Calculated properties

According to HSE06, a Si atom occupying a Hf lattice site next to a Sc atom occupying a Hf lattice site in baddeleyite-type hafnium dioxide (charge -2, spin 1/2, about C1 symmetry, nucleus: O with 1 Si at 1.66 Å, 1 Hf at 2.07 Å and 1 Sc at 2.19 Å, 1.66 Å from the atom with the most spin) has a principal component of A(¹⁷O) with the smallest absolute value of -40.6 MHz, an oxygen-17 hyperfine interaction tensor eigenvalue with the middle absolute value of -41.5 MHz, a principal component of A(¹⁷O) with the largest absolute value of -69.1 MHz and a core correction A_1c to the ¹⁷O Fermi-contact hyperfine coupling of 6.65 MHz. At the HSE06 level, F on O's site next to Mg on Zr's site in monoclinic ZrO2 (P21/c) (charge 0, spin 1/2, on the O site with 3 Zr at a mean 2.09 Å, about C1 symmetry, nucleus: O with 3 Zr at 2.05 to 2.21 Å, 2.66 Å from the atom with the most spin) (remark: this charge is never the stable one) shows a principal component of A(¹⁷O) with the smallest absolute value of -2.58 MHz, an oxygen-17 hyperfine interaction tensor eigenvalue with the middle absolute value of -3.00 MHz, a principal component of A(¹⁷O) with the largest absolute value of -33.5 MHz and a core correction A_1c to the ¹⁷O Fermi-contact hyperfine coupling of 8.57 MHz. At the HSE06 level, Al on Zr's site next to a vacancy of O in HfZrO4 (Pc) (polar orthorhombic phase, Hf and Zr in alternate (001) planes, charge 0, spin 1/2, on the O site with 2 Hf and 2 Zr at a mean 2.19 Å, about C1 symmetry, nucleus: O with 2 Hf at 2.14 to 2.23 Å and 2 Zr at 2.16 to 2.24 Å, 2.24 Å from the atom with the most spin) shows a principal component of A(¹⁷O) with the smallest absolute value of -4.44 MHz, an oxygen-17 hyperfine interaction tensor eigenvalue with the middle absolute value of -5.04 MHz, a principal component of A(¹⁷O) with the largest absolute value of -15.3 MHz and a core correction A_1c to the ¹⁷O Fermi-contact hyperfine coupling of 1.67 MHz. According to HSE06, Ca on Al's site next to Cl on O's site in α-Al2O3 (R-3c) (charge +2, spin 1, about C1 symmetry, nucleus: O with 4 Al at 1.88 to 2.11 Å and 1 O at 2.13 Å, 7.16 Å from the atom with the most spin) has a principal component of A(¹⁷O) with the smallest absolute value of 9.63 MHz, an oxygen-17 hyperfine interaction tensor eigenvalue with the middle absolute value of 9.74 MHz, a principal component of A(¹⁷O) with the largest absolute value of -107 MHz and a core correction A_1c to the ¹⁷O Fermi-contact hyperfine coupling of 32.7 MHz.